Simulation summary

DFT (r2SCAN) run on Dy6MoO12 (R-3) finished: E_f = -3.6 eV atom⁻¹
DFT (r2SCAN) run on orthorhombic BiCuS(201) (Pnma) finished: workfunction = 4.3 eV
DFT (r2SCAN) run on cubic V6AuAl(111) (Pm-3) finished: surface energy γ = 2.4 J/m^2
DFT-PBEsol run on SrCu2O4 (I41/a) finished: calculated direct gap Eg^dir = 0.78 eV, calculated band gap in the presence of spin-orbit coupling = 0.75 eV
DFT (r2SCAN) run on orthorhombic SrCu5P3 (Cmcm) finished: E_f = -0.4 eV atom⁻¹
DFT (r2SCAN) run on cubic VTc (Pm-3m) finished: E_f = -0.5 eV atom⁻¹
r2SCAN+rVV10 run on SrGe2 (P-3m1) finished: modulus of rigidity = 34 GPa, modulus of elasticity in tension = 84 GPa
DFT (r2SCAN) run on monoclinic Na2NiO3(131) (C2/m), without spin polarization finished: surface energy γ = 0.8 J/m^2